Computed values

We ran r2SCAN+rVV10 on the etch step *GeF + *O + HF(g) + H2O(g) → *GeF-F + *O-H + H2O(g) (HF splitting its H-F bond over GeF and O, with H2O as the proton's relay) on fluorinated rutile GeO2(110), with 5.6 terminal F and 5.6 bridging F per nm² (1.07 nm² cell) (remark: sensitive to the slab's thickness) and found that its zero-point-energy correction to the reactant co-adsorption energy before reaction is 0.17 eV. When the etch step (*O)3SiF + H2O(g) + H2O(g) → (*O)2SiF(OH) + *OH + H2O(g) (H2O breaking the Si-O back bond, with a second H2O as the proton's relay) on amorphous SiO2 with 4.1 OH per nm² (at the Si that starts bonded to F at 1.58, O at 1.60, O at 1.61 and O at 1.63 Å, whose 1.61 Å bond breaks, 1.45 nm² cell) is calculated with r2SCAN+rVV10 (remark: one patch of a glass that a learned potential made; one site of one small amorphous model; the reference surface relaxed to a lower form; the surface is metastable, as it has a lower form), the ZPVE correction to ΔE<sub>coads</sub> of the two molecules in the pre-reaction state is 0.17 eV. We ran r2SCAN+rVV10 on the etch step (*Ge)2(*GeH)Si(OH) + HF(g) + H2O(g) → (*Ge)2(*GeH)SiF + H2O(g) + H2O(g) (HF replacing OH, with H2O as the proton's relay) on Si0.5Ge0.5(100), with OH on each dimer's Si and H on its Ge, on alternate sides of the row (at the Si that starts bonded to O at 1.66, Ge at 2.39, Ge at 2.39 and Ge at 2.46 Å, whose 1.66 Å bond breaks, 1.22 nm² cell) (remark: one random arrangement of the alloy) and found that its ZPVE correction to ΔE<sub>coads</sub> of the two molecules in the pre-reaction state is 0.21 eV and its zero-point contribution to ΔE<sub>rxn</sub> from separated reactants to separated products is 0.03 eV. We ran r2SCAN+rVV10 on the reaction N-AlMe(OiPr)* + NH3 + NH3 → N-Al(NH2)(OiPr)* + CH4 + NH3 (co-reactant's ligand exchange; following N-H* + AlMe2(OiPr) → N-AlMe(OiPr)* + CH4; the grafted Al is bonded to one N and one NH2 of the surface) on AlN(10-10), with one NH2 on each top Al and one H on each top N (0.93 nm² cell) and found that its zero-point correction to the co-adsorption energy of both molecules before reaction is 0.16 eV and its zero-point vibrational energy (ZPVE) correction to the reaction energy between separated reactants and separated products is -0.02 eV. When the etch step *GaF2 + *N + HF(g) + H2O(g) → *GaF2-F + *N-H + H2O(g) (HF splitting its H-F bond over GaF2 and N, with H2O as the proton's relay) on GaN(0001), with three F for every four top Ga atoms (1.05 nm² cell) is calculated with r2SCAN+rVV10 (remark: the polar slab has an unscreened field), the zero-point-energy correction to the reactant co-adsorption energy before reaction is 0.21 eV.